Formula	Symmetry	Functional	E_f [eV atom⁻¹]
NiMn2O6	P-31m	DFT-PBE	-1.32
Hg5Cd2Se2I10	Amm2	DFT-PBE	-0.37